Simulation summary

At the r2SCAN level, Sc2RuAl (space group #225) shows a hyperbolic bandwidth of 0.00 eV, a chroma in the L*a*b* color space of 6, a CIE 1976 lightness (L*) of 74, a CIELAB a* of -5, a b* component in CIE L*a*b* color space of 2 and a lowest principal plasma energy of 4.35 eV.

According to r2SCAN, CsAu3 (space group R-3m) has a hyperbolic bandwidth of 1.21 eV, a chroma in the L*a*b* color space of 3, a CIE 1976 lightness (L*) of 74, a CIELAB a* of 3, a b* component in CIE L*a*b* color space of 1 and a lowest principal plasma energy of 2.17 eV.

According to r2SCAN+rVV10, PtTe4 (space group #12) has a hyperbolic bandwidth of 0.00 eV, a chroma in the L*a*b* color space of 2, a CIE 1976 lightness (L*) of 92, a CIELAB a* of 0.00, a b* component in CIE L*a*b* color space of 2 and a lowest principal plasma energy of 5.76 eV.

At the r2SCAN level, RhPdAl2 (space group #225) shows a hyperbolic bandwidth of 0.00 eV, a chroma in the L*a*b* color space of 14, a CIE 1976 lightness (L*) of 70, a CIELAB a* of 9, a b* component in CIE L*a*b* color space of 11 and a lowest principal plasma energy of 6.86 eV.